Computed values

ωB97M-V/C-PCM//B3LYP-D4 predicts that the aqueous Ga(OH)₂(H₂O)-NHGa(OH)₂(H₂O) + HCl reaction (Ga–N cleavage, GaN cluster model) (3 more waters included explicitly, 1 mol dm⁻³ etchant with its components already associated, metal first takes up the new ligand) (remark: this method missed its lab check; includes the metal's uptake of water; the metal may hold too few waters; forms with a further bridge, which can be much lower, were left out) has a relative Gibbs energy of the pre-reactive complex (25 °C, separated reactants as zero) of -37.8 kJ/mol.

ωB97M-V/SMD//B3LYP-D4 gives the aqueous cleavage of the Ge-O bond of GeF3-OSi(OH)3 (a cluster model of a silicate of Ge) by acid hydrolysis with H3O⁺ (3 further explicit waters, etchant at 1 mol/L, associative path) (remark: this method missed its lab check) a relative Gibbs energy of the pre-reactive complex (25 °C, separated reactants as zero) of 34.6 kJ/mol, a free energy of TS1 (Ge–O formation with H transfer) relative to the isolated reactants at 25 °C of 35.8 kJ/mol, a relative free energy ΔG of the adduct IM1 at 25 °C (separated reactants taken as zero) of 9.7 kJ/mol, a G(TS2) − ΣG(isolated reactants) for the Ge–O bond-forming step at 25 °C of 21.1 kJ/mol, a relative Gibbs energy of the adduct INT2 (25 °C, separated reactants as zero) of -6.5 kJ/mol and a G_rel of the 3rd intermediate (adduct, T = 25 °C, zero at isolated reactants) of -5.7 kJ/mol.

LC-ωPBE-D3(BJ)/SMD//B3LYP-D4 gives aqueous HF-assisted H₂O₂ oxidation of the Si-H bond of SiH(GeH₃)₂-H, a cluster model for SiGe (nonconcerted oxidation, 3 additional explicit H₂O, 1 M preformed etchant complex) (remark: this method missed its lab check) a relative Gibbs energy of the pre-reactive complex (25 °C, separated reactants as zero) of 21.0 kJ/mol, a free energy of TS1 (Si–O formation with H transfer) relative to the isolated reactants at 25 °C of 145.0 kJ/mol, a ΔG(INT) vs. separated reactants (adduct, 25 °C) of 113.3 kJ/mol, a Gibbs free energy of TS2 (H–O bond formation, Si–H and O–O bond cleavage) relative to the separated reactants at 25 °C of 164.5 kJ/mol and a G(product complex) − G(separated reactants) at 25 °C of -391.9 kJ/mol.

PBE0-D3(BJ)/SMD//B3LYP-D4 gives the wet-etch step in which aqueous F⁻ breaks the Si-O bond of the SiO₂ cluster model Si(OH)₂F-OSi(OH)₃ (6 additional explicit water molecules, 1 M etchant, associative mechanism) (remark: this method missed its lab check) a relative Gibbs energy of the pre-reactive complex (25 °C, separated reactants as zero) of -25.1 kJ/mol, a ΔG‡(TS1) vs. separated reactants (Si–F formation, 25 °C) of 9.7 kJ/mol, a ΔG(INT) vs. separated reactants (adduct, 25 °C) of -16.7 kJ/mol, a G_rel(TS2) at 25 °C (Si–O bond rupture, isolated reactants = 0) of 39.5 kJ/mol and a G(product complex) − G(separated reactants) at 25 °C of -6.7 kJ/mol.

PBE0-D3(BJ)/SMD//B3LYP-D4 predicts that the aqueous cleavage of the Ti-O bond of Ti(OSiH3)2(OH)-OSiH3 (a cluster model of a silicate of Ti) by water (3 further explicit waters, in pure water, hydrolysis) (remark: this method missed its lab check; includes the metal's uptake of water; the metal may hold too few waters; forms with a further bridge, which can be much lower, were left out) has a relative Gibbs energy of the pre-reactive complex (25 °C, separated reactants as zero) of 22.5 kJ/mol, a Gibbs energy of the activated complex for titanium–oxygen bond rupture minus that of the isolated reactants at 25 °C of 51.2 kJ/mol and a G(product complex) − G(separated reactants) at 25 °C of 40.5 kJ/mol.

LC-ωPBE-D3(BJ)/SMD//B3LYP-D4 predicts that the aqueous cleavage of the Ge-N bond of GeF3-NHGe(OH)3 (a cluster model of the oxidised surface of a nitride of Ge) by HF (3 further explicit waters, etchant at 1 mol/L, associative path) (remark: this method missed its lab check) has a relative Gibbs energy of the pre-reactive complex (25 °C, separated reactants as zero) of 23.5 kJ/mol, a free energy of TS1 (Ge–O formation with H transfer) relative to the isolated reactants at 25 °C of 29.3 kJ/mol, a relative free energy ΔG of the adduct IM1 at 25 °C (separated reactants taken as zero) of 0.8 kJ/mol, a relative Gibbs energy of the adduct INT2 (25 °C, separated reactants as zero) of 13.7 kJ/mol, a G_rel of the 3rd intermediate (adduct, T = 25 °C, zero at isolated reactants) of -16.4 kJ/mol and a relative Gibbs energy of transition state 4 with respect to the separated reactants, Ge-F bond forming and H transfer, at 25 °C of -4.9 kJ/mol.

ωB97M-V/SMD//B3LYP-D4 gives the aqueous cleavage of the Si-O bond of Si(OH)3-OB(OH)2 (a cluster model of borosilicate glass) by H2PO4⁻ (3 further explicit waters, etchant at 1 mol/L, associative path) (remark: this method missed its lab check) a relative Gibbs energy of the pre-reactive complex (25 °C, separated reactants as zero) of 2.1 kJ/mol, a ΔG‡(TS1) vs. separated reactants (Si–O formation, 25 °C) of 24.2 kJ/mol, a ΔG(INT) vs. separated reactants (adduct, 25 °C) of 21.5 kJ/mol, a ΔG‡ of the second TS (Si–O scission with H transfer, 25 °C) measured from the separated reactants of 52.8 kJ/mol and a G(product complex) − G(separated reactants) at 25 °C of 3.4 kJ/mol.

r²SCAN-D4/SMD//B3LYP-D4 predicts that the aqueous reaction Si(NHSiH₃)(NH₂)₂-NH₂ + H₂F₃⁻ (Si–N scission, SiN_x cluster model) (3 additional explicit water molecules, 1 M etchant, associative mechanism) (remark: this method missed its lab check) has a relative Gibbs energy of the pre-reactive complex (25 °C, separated reactants as zero) of -15.7 kJ/mol, a ΔG‡(TS1) vs. separated reactants (Si–F formation, 25 °C) of 10.4 kJ/mol, a relative free energy ΔG of the adduct IM1 at 25 °C (separated reactants taken as zero) of -53.9 kJ/mol, a relative Gibbs energy of the adduct INT2 (25 °C, separated reactants as zero) of -55.2 kJ/mol, a ΔG‡ of the second TS (Si–N scission with H transfer, 25 °C) measured from the separated reactants of -28.0 kJ/mol and a G(product complex) − G(separated reactants) at 25 °C of -111.9 kJ/mol.

ωB97M-V/SMD//B3LYP-D4 predicts that the aqueous cleavage of the W-O bond of WO2(OH)-OWO2OH (a cluster model of WO3) by HF with H3O⁺ (3 further explicit waters, etchant at 1 mol/L, its parts already together, a path on which the metal first binds the new group) (remark: this method missed its lab check; includes the metal's uptake of water; the metal may hold too few waters; forms with a further bridge, which can be much lower, were left out) has a relative Gibbs energy of the pre-reactive complex (25 °C, separated reactants as zero) of -28.6 kJ/mol, a free energy of TS1 (W–F formation with H transfer) relative to the isolated reactants at 25 °C of -7.7 kJ/mol, a ΔG(INT) relative to isolated reactants (bond unbroken, new metal-bound group other than H₂O, T = 25 °C) of -64.9 kJ/mol and a G(product complex) − G(separated reactants) at 25 °C of -44.3 kJ/mol.

PBE0-D3(BJ)/SMD//B3LYP-D4 gives acidic hydrolytic cleavage of the Ti-O bond joining TiF₃ and OSi(OH)₃ by H₃O⁺ in aqueous solution, as a cluster model of titanium silicate (explicit solvation by 3 extra waters, 1 molar etchant, hydrolytic mechanism) (remark: this method missed its lab check; includes the metal's uptake of water; the metal may hold too few waters; forms with a further bridge, which can be much lower, were left out) a relative Gibbs energy of the pre-reactive complex (25 °C, separated reactants as zero) of -2.7 kJ/mol, a Gibbs energy of the activated complex for titanium–oxygen bond rupture minus that of the isolated reactants at 25 °C of 45.4 kJ/mol and a G(product complex) − G(separated reactants) at 25 °C of 2.0 kJ/mol.

DLPNO-CCSD(T)/CBS//B3LYP-D4 plus ωB97M-V/SMD solvation predicts that the aqueous oxidation of the Si-H bond of SiH(SiH3)2-H (a cluster model of silicon) by H2O2 (no further explicit waters, etchant at 1 mol/L, one-step oxidation) (remark: this method missed its lab check) has a relative Gibbs energy of the pre-reactive complex (25 °C, separated reactants as zero) of 25.4 kJ/mol, a transition-state free energy relative to infinitely separated reactants at 25 °C (Si–O and H–O bonds form as Si–H and O–O bonds break) of 178.3 kJ/mol and a G(product complex) − G(separated reactants) at 25 °C of -403.2 kJ/mol.

r²SCAN-D4/SMD//B3LYP-D4 gives the attack of HF₂⁻, accompanied by NH₄⁺, that cleaves the Sn–O bond of Sn(OH)₃-OSn(OH)₃ (a molecular model of SnO₂) in water (3 more waters included explicitly, 1 mol dm⁻³ etchant with its components already associated, metal first takes up the new ligand) (remark: this method missed its lab check; includes the metal's uptake of water; the metal may hold too few waters; forms with a further bridge, which can be much lower, were left out) a relative Gibbs energy of the pre-reactive complex (25 °C, separated reactants as zero) of -100.2 kJ/mol, a free energy of TS1 (Sn–F formation with H transfer) relative to the isolated reactants at 25 °C of -92.5 kJ/mol, a free-energy difference at 25 °C (first intermediate, with the bond intact and a non-water entering group attached to the metal, minus separated reactants) of -141.0 kJ/mol, a G(TS2) − ΣG(isolated reactants) for the Sn–F bond-forming step at 25 °C of -101.7 kJ/mol, a Gibbs free energy of the second intermediate (bond intact, new non-water ligand on the metal) relative to the separated reactants at 25 °C of -162.5 kJ/mol and a ΔG(separated reactants → Sn-O cleavage TS3) at 25 °C of -108.8 kJ/mol.

LC-ωPBE-D3(BJ)/SMD//B3LYP-D4 gives Si–Ge oxidation by Cl₂(aq) in SiGe modeled as the SiH₂(GeH₃)-GeH₃ cluster (3 additional explicit water molecules, 1 M etchant, single-step oxidation) (remark: this method missed its lab check) a relative Gibbs energy of the pre-reactive complex (25 °C, separated reactants as zero) of 28.2 kJ/mol, a transition-state free energy relative to infinitely separated reactants at 25 °C (Si–Cl and Ge–Cl bonds form as Si–Ge and Cl–Cl bonds break) of 120.6 kJ/mol and a G(product complex) − G(separated reactants) at 25 °C of -321.9 kJ/mol.

DLPNO-CCSD(T)/CBS//B3LYP-D4 plus ωB97M-V/SMD solvation predicts that Si–Ge bond oxidation in SiH₃-GeH₃ (SiGe model cluster) by aqueous ClO⁻ (3 additional explicit water molecules, 1 M etchant, single-step oxidation) (remark: this method missed its lab check) has a relative Gibbs energy of the pre-reactive complex (25 °C, separated reactants as zero) of 28.1 kJ/mol, a Gibbs energy of the transition state relative to the separated reactants (Si-O forms, Ge-O forms, Si-Ge breaks and O-Cl breaks, 25 °C) of 59.7 kJ/mol and a G(product complex) − G(separated reactants) at 25 °C of -385.5 kJ/mol.

ωB97M-V/SMD//B3LYP-D4 gives aqueous-phase Si–O bond cleavage by H2O in a Si(CH₃)(OH)₂-OSiH₃ cluster model of low-k organosilicate glass (associative pathway in pure water, 4 extra explicit H2O) (remark: this method missed its lab check) a relative Gibbs energy of the pre-reactive complex (25 °C, separated reactants as zero) of 12.4 kJ/mol, a free energy of TS1 with respect to the isolated reactants at 25 °C (Si–O formation with 2 H transfers) of 99.6 kJ/mol, a ΔG(INT) vs. separated reactants (adduct, 25 °C) of 99.0 kJ/mol, a ΔG‡ of the second TS (Si–O scission with H transfer, 25 °C) measured from the separated reactants of 101.4 kJ/mol and a G(product complex) − G(separated reactants) at 25 °C of 26.6 kJ/mol.

r²SCAN-D4/SMD//B3LYP-D4 predicts that the Ti(OSiH₃)₂(OH)-OSiH₃ + OH⁻ reaction in water (Ti–O bond breaking, Ti silicate cluster model) (explicit solvation by 3 extra waters, 1 molar etchant, hydrolytic mechanism) (remark: this method missed its lab check; includes the metal's uptake of water; the metal may hold too few waters; forms with a further bridge, which can be much lower, were left out) has a relative Gibbs energy of the pre-reactive complex (25 °C, separated reactants as zero) of -29.7 kJ/mol, a Gibbs energy of the activated complex for titanium–oxygen bond rupture minus that of the isolated reactants at 25 °C of -1.2 kJ/mol and a G(product complex) − G(separated reactants) at 25 °C of -19.2 kJ/mol.

PBE0-D3(BJ)/SMD//B3LYP-D4 gives H₃PO₄-mediated Si–O bond hydrolysis in Si(OSiH₃)(OH)₂–OH (SiO₂ cluster model) in water (3 additional explicit water molecules, 1 M etchant, associative mechanism) (remark: this method missed its lab check) a relative Gibbs energy of the pre-reactive complex (25 °C, separated reactants as zero) of 10.4 kJ/mol, a ΔG(INT) vs. separated reactants (adduct, 25 °C) of 77.5 kJ/mol and a G(product complex) − G(separated reactants) at 25 °C of 12.1 kJ/mol.

PBE0-D3(BJ)/SMD//B3LYP-D4 predicts that the aqueous cleavage of the Ge-O bond of Ge(OH)3-OSiH3 (a cluster model of SiGe's oxide) by H3PO4 (4 further explicit waters, etchant at 1 mol/L, associative path) (remark: this method missed its lab check) has a relative Gibbs energy of the pre-reactive complex (25 °C, separated reactants as zero) of 16.9 kJ/mol, a ΔG‡(TS1) vs. separated reactants (Ge–O formation, 25 °C) of 35.0 kJ/mol, a relative free energy ΔG of the adduct IM1 at 25 °C (separated reactants taken as zero) of 19.6 kJ/mol, a Gibbs free energy of the second transition state (H transfer) relative to the separated reactants at 25 °C of 35.1 kJ/mol, a relative Gibbs energy of the adduct INT2 (25 °C, separated reactants as zero) of 45.6 kJ/mol and a ΔG(separated reactants → Ge-O cleavage TS3) at 25 °C of 44.2 kJ/mol.

ωB97M-V/SMD//B3LYP-D4 predicts that the aqueous In(OH)₂(H₂O)-NHIn(OH)₂(H₂O) + HCl reaction (In–N cleavage, InN cluster model) (3 more waters included explicitly, 1 mol dm⁻³ etchant with its components already associated, metal first takes up the new ligand) (remark: this method missed its lab check; includes the metal's uptake of water; the metal may hold too few waters; forms with a further bridge, which can be much lower, were left out) has a relative Gibbs energy of the pre-reactive complex (25 °C, separated reactants as zero) of -96.4 kJ/mol, a ΔG‡(TS1) vs. separated reactants (In–Cl formation, 25 °C) of -77.1 kJ/mol, a ΔG(INT) relative to isolated reactants (bond unbroken, new metal-bound group other than H₂O, T = 25 °C) of -113.5 kJ/mol, a ΔG‡ of the second TS (In–N scission with H transfer, 25 °C) measured from the separated reactants of -52.9 kJ/mol and a G(product complex) − G(separated reactants) at 25 °C of -126.9 kJ/mol.

PBE0-D3(BJ)/SMD//B3LYP-D4 predicts that aqueous-phase Si–P bond scission in the cluster model Si(OH)₃–PH₂ of P-doped Si, etchant HF₂⁻ (3 additional explicit water molecules, 1 M etchant, associative mechanism) (remark: this method missed its lab check) has a relative Gibbs energy of the pre-reactive complex (25 °C, separated reactants as zero) of 8.0 kJ/mol, a ΔG‡(TS1) vs. separated reactants (Si–F formation, 25 °C) of 52.6 kJ/mol, a relative free energy ΔG of the adduct IM1 at 25 °C (separated reactants taken as zero) of 35.7 kJ/mol, a G_rel(TS2) at 25 °C (Si–P bond rupture, isolated reactants = 0) of 44.5 kJ/mol, a second-intermediate free energy referenced to the free reactants (bond broken, entering group bonded to the centre, 25 °C) of 22.8 kJ/mol and a relative Gibbs energy of the third transition state (hydrogen transfer, 25 °C, separated reactants = 0) of 25.6 kJ/mol.

PBE0-D3(BJ)/SMD//B3LYP-D4 gives the aqueous cleavage of the Ge-Si bond of Ge(SiH3)(OH)2-SiH3 (a cluster model of SiGe) by HF (4 further explicit waters, etchant at 1 mol/L, direct path with no adduct) (remark: this method missed its lab check) a relative Gibbs energy of the pre-reactive complex (25 °C, separated reactants as zero) of 15.5 kJ/mol, a free energy ΔG at 25 °C of the first activated complex, in which Ge-F forms as Ge-Si breaks, taking the separated reactants as zero of 144.9 kJ/mol, a Gibbs free energy of the intermediate (bond cleaved, new group on the central atom) relative to the separated reactants at 25 °C of 140.5 kJ/mol, a ΔG(separated reactants → TS2) at 25 °C with 2 H transfers in TS2 of 140.9 kJ/mol and a G(product complex) − G(separated reactants) at 25 °C of -0.9 kJ/mol.

ωB97M-V/C-PCM//B3LYP-D4 gives the aqueous WO₂(OH)-OWO₂OH + HBr reaction (W–O cleavage, WO₃ cluster model) (3 more waters included explicitly, 1 mol dm⁻³ etchant with its components already associated, metal first takes up the new ligand) (remark: this method missed its lab check; includes the metal's uptake of water; the metal may hold too few waters; forms with a further bridge, which can be much lower, were left out) a relative Gibbs energy of the pre-reactive complex (25 °C, separated reactants as zero) of -27.7 kJ/mol, a ΔG‡(TS1) vs. separated reactants (W–Br formation, 25 °C) of -54.0 kJ/mol, a free-energy difference at 25 °C (first intermediate, with the bond intact and a non-water entering group attached to the metal, minus separated reactants) of -79.3 kJ/mol, a ΔG(separated reactants → TS2) at 25 °C with 2 H transfers in TS2 of -14.5 kJ/mol, a Gibbs free energy of the second intermediate (bond intact, new non-water ligand on the metal) relative to the separated reactants at 25 °C of -61.0 kJ/mol and a ΔG(separated reactants → W-O cleavage TS3) at 25 °C of -19.7 kJ/mol.

r²SCAN-D4/SMD//B3LYP-D4 predicts that the wet-etch step hydrolysing the Ge-H bond of Ge(SiH₃)₃-H (SiGe cluster model) with acid H₃O⁺ in water (microsolvated by 3 additional H2O, c(etchant) = 1 mol/L, direct path without an adduct) (remark: this method missed its lab check) has a relative Gibbs energy of the pre-reactive complex (25 °C, separated reactants as zero) of 35.4 kJ/mol, a Gibbs energy of the activated complex minus that of the isolated reactants at 25 °C (Ge–O formation and Ge–H rupture with transfer of hydrogen) of 142.3 kJ/mol and a G(product complex) − G(separated reactants) at 25 °C of 43.4 kJ/mol.

PBE0-D3(BJ)/SMD//B3LYP-D4 predicts that Zr-O scission by HOAc (aqueous, ZrO₂ modeled as the cluster Zr(OH)₃-OZr(OH)₃) (with 3 extra explicit water molecules and 1 M etchant, route where the new group first attaches to the metal) (remark: this method missed its lab check; includes the metal's uptake of water; the metal may hold too few waters; forms with a further bridge, which can be much lower, were left out) has a relative Gibbs energy of the pre-reactive complex (25 °C, separated reactants as zero) of -51.1 kJ/mol, a free energy of TS1 (Zr–O formation with H transfer) relative to the isolated reactants at 25 °C of -36.0 kJ/mol, a free-energy difference at 25 °C (first intermediate, with the bond intact and a non-water entering group attached to the metal, minus separated reactants) of -89.6 kJ/mol, a Gibbs free energy of the second intermediate (bond intact, new non-water ligand on the metal) relative to the separated reactants at 25 °C of -56.9 kJ/mol, a ΔG(separated reactants → Zr-O cleavage TS3) at 25 °C of -47.2 kJ/mol and a G(product complex) − G(separated reactants) at 25 °C of -51.5 kJ/mol.

r²SCAN-D4/SMD//B3LYP-D4 gives the aqueous cleavage of the Si-P bond of SiH2(OH)-PH2 (a cluster model of phosphorus-doped silicon) by water (helped by H3PO4) (3 additional explicit water molecules, 1 M etchant, associative mechanism) (remark: this method missed its lab check) a relative Gibbs energy of the pre-reactive complex (25 °C, separated reactants as zero) of 12.3 kJ/mol, a Gibbs free energy of TS1 relative to the separated reactants (2 H transfers) at 25 °C of 57.0 kJ/mol, a Gibbs energy at 25 °C of intermediate 1 (bond not yet cleaved) with respect to the infinitely separated reactants of 50.1 kJ/mol, a G(TS2) − ΣG(isolated reactants) for the Si–O bond-forming step at 25 °C of 67.1 kJ/mol, a relative Gibbs energy of the adduct INT2 (25 °C, separated reactants as zero) of 31.9 kJ/mol and a G(product complex) − G(separated reactants) at 25 °C of -48.9 kJ/mol.

r²SCAN-D4/SMD//B3LYP-D4 predicts that the aqueous reaction of water with the SiO₂ model cluster Si(OH)₂F-OSiH₃ that breaks the Si–O bond (associative pathway in pure water, 4 extra explicit H2O) (remark: this method missed its lab check) has a relative Gibbs energy of the pre-reactive complex (25 °C, separated reactants as zero) of 2.2 kJ/mol, a ΔG‡(TS1) vs. separated reactants (Si–O formation, 25 °C) of 36.1 kJ/mol, a relative free energy ΔG of the adduct IM1 at 25 °C (separated reactants taken as zero) of 24.2 kJ/mol, a relative Gibbs energy of the adduct INT2 (25 °C, separated reactants as zero) of 37.8 kJ/mol, a relative Gibbs energy of the third transition state (hydrogen transfer, 25 °C, separated reactants = 0) of 44.7 kJ/mol and a G_rel of the 3rd intermediate (adduct, T = 25 °C, zero at isolated reactants) of 42.5 kJ/mol.

r²SCAN-D4/SMD//B3LYP-D4 predicts that Zn–S oxidation by H₂O₂(aq) in ZnS modeled as the Zn(OH)(H₂O)₂-SH cluster (stepwise oxidation mechanism, 3 additional explicit waters, etchant concentration 1 mol/L) (remark: this method missed its lab check; includes the metal's uptake of water; the metal may hold too few waters) has a relative Gibbs energy of the pre-reactive complex (25 °C, separated reactants as zero) of -17.4 kJ/mol, a free energy of TS1 (Zn–O formation with H transfer) relative to the isolated reactants at 25 °C of 7.0 kJ/mol, a ΔG(INT) relative to isolated reactants (bond unbroken, new metal-bound group other than H₂O, T = 25 °C) of -13.0 kJ/mol, a Gibbs energy of the second transition state relative to the separated reactants (Zn-O forms, S-O forms, Zn-S breaks, O-O breaks and H transfer, 25 °C) of 53.9 kJ/mol and a G(product complex) − G(separated reactants) at 25 °C of -169.8 kJ/mol.

PBE0-D3(BJ)/SMD//B3LYP-D4 predicts that Sn-O scission by HOAc (aqueous, SnO₂ modeled as the cluster Sn(OH)₃-OSn(OH)₃) (with 3 extra explicit water molecules and 1 M etchant, route where the new group first attaches to the metal) (remark: this method missed its lab check; includes the metal's uptake of water; the metal may hold too few waters; forms with a further bridge, which can be much lower, were left out) has a relative Gibbs energy of the pre-reactive complex (25 °C, separated reactants as zero) of -69.4 kJ/mol, a ΔG‡(TS1) vs. separated reactants (Sn–O formation, 25 °C) of -46.5 kJ/mol, a ΔG(INT) relative to isolated reactants (bond unbroken, new metal-bound group other than H₂O, T = 25 °C) of -89.7 kJ/mol, a ΔG‡ of the second TS (Sn–O scission with H transfer, 25 °C) measured from the separated reactants of -47.7 kJ/mol and a G(product complex) − G(separated reactants) at 25 °C of -77.1 kJ/mol.

ωB97M-V/SMD//B3LYP-D4 predicts that Zr–N bond cleavage in ZrF₃-NH₂ (a cluster model of an oxidized zirconium nitride surface) by OH⁻ in aqueous solution (explicit solvation by 3 extra waters, 1 molar etchant, hydrolytic mechanism) (remark: this method missed its lab check; includes the metal's uptake of water; the metal may hold too few waters) has a relative Gibbs energy of the pre-reactive complex (25 °C, separated reactants as zero) of -191.0 kJ/mol, a Gibbs energy of the activated complex for zirconium–nitrogen bond rupture minus that of the isolated reactants at 25 °C of -143.3 kJ/mol and a G(product complex) − G(separated reactants) at 25 °C of -180.1 kJ/mol.

ωB97M-V/C-PCM//B3LYP-D4 gives Si-H bond breaking by aqueous NH₂O⁻ etchant on silicon (Si(SiH₃)₂F-H cluster model) (3 additional explicit water molecules, 1 M etchant, associative mechanism) (remark: this method missed its lab check) a relative Gibbs energy of the pre-reactive complex (25 °C, separated reactants as zero) of 27.1 kJ/mol, a relative free energy ΔG of the adduct IM1 at 25 °C (separated reactants taken as zero) of -39.7 kJ/mol, a G(TS2) − ΣG(isolated reactants) for the Si–O bond-forming step at 25 °C of 13.1 kJ/mol, a relative Gibbs energy of the adduct INT2 (25 °C, separated reactants as zero) of -13.6 kJ/mol, a G(TS3) − G(separated reactants), Si–H breaks, H transfers, 25 °C of 24.5 kJ/mol and a G(product complex) − G(separated reactants) at 25 °C of -127.1 kJ/mol.

DLPNO-CCSD(T)/CBS//B3LYP-D4 plus ωB97M-V/SMD solvation gives the aqueous cleavage of the Si-H bond of SiH(NH2)2-H (a cluster model of hydrogen-rich nitride or polysilazane) by HF (3 additional explicit water molecules, 1 M etchant, associative mechanism) (remark: this method missed its lab check) a relative Gibbs energy of the pre-reactive complex (25 °C, separated reactants as zero) of 12.6 kJ/mol, a ΔG‡(TS1) vs. separated reactants (Si–F formation, 25 °C) of 24.8 kJ/mol, a relative free energy ΔG of the adduct IM1 at 25 °C (separated reactants taken as zero) of -49.8 kJ/mol, a relative free energy ΔG of transition state 2 (Si–O bond making accompanied by 2 H transfers) at 25 °C with the separated reactants taken as zero of 26.8 kJ/mol, a relative Gibbs energy of the adduct INT2 (25 °C, separated reactants as zero) of -67.4 kJ/mol and a G(TS3) − G(separated reactants), Si–H breaks, H transfers, 25 °C of 22.5 kJ/mol.

LC-ωPBE-D3(BJ)/SMD//B3LYP-D4 predicts that the aqueous cleavage of the Si-O bond of Si(OH)2-O in the ring Si(OH)2O(SiH2O) (a cluster model of strained SiO2) by HO2⁻ (keeping its O-O bond) (3 additional explicit water molecules, 1 M etchant, associative mechanism) (remark: this method missed its lab check) has a relative Gibbs energy of the pre-reactive complex (25 °C, separated reactants as zero) of -21.2 kJ/mol, a ΔG‡(TS1) vs. separated reactants (Si–O formation, 25 °C) of 14.7 kJ/mol, a ΔG(INT) vs. separated reactants (adduct, 25 °C) of -45.4 kJ/mol, a G_rel(TS2) at 25 °C (Si–O bond rupture, isolated reactants = 0) of -40.5 kJ/mol and a G(product complex) − G(separated reactants) at 25 °C of -90.8 kJ/mol.